First-principles data

With r2SCAN, we obtain for BaVOF5 (Pbcm, #57) a Bader partial charge averaged over Ba sites of 1.78 e, a Bader partial charge averaged over V sites of 2.47 e, a Bader partial charge averaged over O sites of -0.69 e and a Bader partial charge averaged over F sites of -0.71 e.

Calculations on AgCrSe2 (P-3m1, #164) with r2SCAN yield a Bader partial charge averaged over Ag sites of 0.44 e, a Bader partial charge averaged over Cr sites of 1.25 e and a Bader partial charge averaged over Se sites of -0.85 e.

Calculations on ErRhSi (Pnma, #62) with r2SCAN yield a Bader partial charge averaged over Er sites of 1.59 e, a Bader partial charge averaged over Rh sites of -1.26 e and a Bader partial charge averaged over Si sites of -0.33 e.

Calculations on PdAgZn2 (P2/m, #10) with r2SCAN yield a Bader partial charge averaged over Pd sites of -0.52 e, a Bader partial charge averaged over Ag sites of -0.26 e and a Bader partial charge averaged over Zn sites of 0.39 e.

With r2SCAN, we obtain for MnPt3Sb8 (R-3, #148) a Bader partial charge averaged over Mn sites of 0.56 e, a Bader partial charge averaged over Pt sites of -0.87 e and a Bader partial charge averaged over Sb sites of 0.25 e.

Calculations on Ag2SiTe3 (P21/c, #14) with r2SCAN+rVV10 yield a Bader partial charge averaged over Ag sites of 0.18 e, a Bader partial charge averaged over Si sites of 0.87 e and a Bader partial charge averaged over Te sites of -0.41 e.

Calculations on ZrCrP (Pnma, #62) with r2SCAN yield a Bader partial charge averaged over Zr sites of 1.40 e, a Bader partial charge averaged over Cr sites of 0.42 e and a Bader partial charge averaged over P sites of -1.82 e.

With r2SCAN+rVV10, we obtain for (H3O)UVO6 (P21/c, #14) a Bader partial charge averaged over U sites of 3.06 e, a Bader partial charge averaged over V sites of 2.27 e, a Bader partial charge averaged over O sites of -1.05 e and a Bader partial charge averaged over H sites of 0.67 e.

Calculations on Zr8Cu3Ag (P4/mmm, #123) with r2SCAN yield a Bader partial charge averaged over Cu sites of -1.27 e and a Bader partial charge averaged over Ag sites of -1.16 e.

With r2SCAN, we obtain for Ni3Zn2In (P4/mmm, #123) a Bader partial charge averaged over Ni sites of -0.27 e, a Bader partial charge averaged over Zn sites of 0.23 e and a Bader partial charge averaged over In sites of 0.35 e.

With r2SCAN, we obtain for LaMgAg2 (Fm-3m, #225) a Bader partial charge averaged over La sites of 1.39 e, a Bader partial charge averaged over Mg sites of 1.32 e and a Bader partial charge averaged over Ag sites of -1.36 e.

With r2SCAN, we obtain for Au2TiSn (P4/mmm) a Bader partial charge averaged over Au sites of -0.75 e, a Bader partial charge averaged over Ti sites of 1.38 e and a Bader partial charge averaged over Sn sites of 0.12 e.

Calculations on Ta2NbGe6 (C222, #21) with r2SCAN yield a Bader partial charge averaged over Ta sites of 1.03 e, a Bader partial charge averaged over Nb sites of 0.98 e and a Bader partial charge averaged over Ge sites of -0.51 e.

Calculations on Zr3TiZn8 (P3m1, #156) with r2SCAN yield a Bader partial charge averaged over Zr sites of 1.16 e, a Bader partial charge averaged over Ti sites of 0.99 e and a Bader partial charge averaged over Zn sites of -0.56 e.

Calculations on La2Pd3AgZn4 (P-4m2, #115) with r2SCAN yield a Bader partial charge averaged over La sites of 1.58 e, a Bader partial charge averaged over Pd sites of -0.96 e, a Bader partial charge averaged over Ag sites of -0.45 e and a Bader partial charge averaged over Zn sites of 0.04 e.

With r2SCAN, we obtain for Mn5Co (Cmmm, #65) a Bader partial charge averaged over Mn sites of 0.12 e and a Bader partial charge averaged over Co sites of -0.58 e.

Calculations on BaYAgTe3 (Cmcm) with r2SCAN+rVV10 yield a Bader partial charge averaged over Ag sites of -0.01 e, a Bader partial charge averaged over Ba sites of 1.42 e, a Bader partial charge averaged over Y sites of 1.87 e and a Bader partial charge averaged over Te sites of -1.10 e.

Calculations on SrCa2Mg2Ga2 (R-3m) with r2SCAN yield a Bader partial charge averaged over Sr sites of 1.32 e, a Bader partial charge averaged over Ca sites of 1.24 e, a Bader partial charge averaged over Mg sites of 1.11 e and a Bader partial charge averaged over Ga sites of -3.00 e.

With r2SCAN, we obtain for KZnP3O9 (R3, #146) a Bader partial charge averaged over K sites of 0.91 e, a Bader partial charge averaged over Zn sites of 1.49 e, a Bader partial charge averaged over P sites of 3.86 e and a Bader partial charge averaged over O sites of -1.55 e.

With r2SCAN+rVV10, we obtain for Cm2SiI2 (P-3m1) a ⟨q_Bader⟩(Cm) of 1.52 e, a Bader partial charge averaged over Si sites of -1.76 e and a Bader partial charge averaged over I sites of -0.64 e.

Calculations on Ti5Os2 (R-3m) with r2SCAN yield a Bader partial charge averaged over Ti sites of 0.95 e and a Bader partial charge averaged over Os sites of -2.38 e.

With r2SCAN, we obtain for Pd3CuAg2 (P-3m1, #164) a Bader partial charge averaged over Pd sites of -0.16 e, a Bader partial charge averaged over Cu sites of 0.25 e and a Bader partial charge averaged over Ag sites of 0.12 e.

With r2SCAN+rVV10, we obtain for CsLaVSe4 (P21/m, #11) a Bader partial charge averaged over Cs sites of 0.82 e, a Bader partial charge averaged over La sites of 1.85 e, a Bader partial charge averaged over V sites of 1.39 e and a Bader partial charge averaged over Se sites of -1.01 e.

With r2SCAN, we obtain for Sm2Pt6P3 (I41/amd, #141) a Bader partial charge averaged over Sm sites of 1.76 e, a Bader partial charge averaged over Pt sites of -0.54 e and a Bader partial charge averaged over P sites of -0.09 e.

Calculations on Yb4Al6PoO12 (I-43m, #217) with r2SCAN yield a Bader partial charge averaged over Yb sites of 1.61 e, a Bader partial charge averaged over Al sites of 2.57 e, a Bader partial charge averaged over Po sites of -1.42 e and a Bader partial charge averaged over O sites of -1.70 e.

Calculations on Mg2TaPd3Sb3 (Cc) with r2SCAN yield a Bader partial charge averaged over Mg sites of 1.63 e, a Bader partial charge averaged over Ta sites of 1.45 e, a Bader partial charge averaged over Pd sites of -1.21 e and a Bader partial charge averaged over Sb sites of -0.36 e.

Calculations on Sc6Pd5Au (Cmmm) with r2SCAN yield a Bader partial charge averaged over Sc sites of 1.61 e, a Bader partial charge averaged over Pd sites of -1.58 e and a Bader partial charge averaged over Au sites of -1.76 e.

Calculations on MnPt6Sb (P4/mmm, #123) with r2SCAN yield a Bader partial charge averaged over Mn sites of 1.13 e, a Bader partial charge averaged over Pt sites of -0.36 e and a Bader partial charge averaged over Sb sites of 1.06 e.

Calculations on RbIn2NpBr6 (R3, #146) with r2SCAN+U yield a Bader partial charge averaged over Rb sites of 0.86 e, a Bader partial charge averaged over In sites of 0.75 e, a Bader partial charge averaged over Np sites of 1.99 e and a Bader partial charge averaged over Br sites of -0.73 e.

Calculations on La2Rh5Ga4 (Fmmm, #69) with r2SCAN yield a Bader partial charge averaged over La sites of 1.61 e, a Bader partial charge averaged over Rh sites of -0.84 e and a Bader partial charge averaged over Ga sites of 0.25 e.

Calculations on Pd6AuZn3 (P21/m, #11) with r2SCAN yield a Bader partial charge averaged over Pd sites of -0.23 e, a Bader partial charge averaged over Au sites of -0.16 e and a Bader partial charge averaged over Zn sites of 0.52 e.

Calculations on CaRh2Si (P63/mmc, #194) with r2SCAN yield a Bader partial charge averaged over Ca sites of 1.36 e, a Bader partial charge averaged over Rh sites of -1.00 e and a Bader partial charge averaged over Si sites of 0.65 e.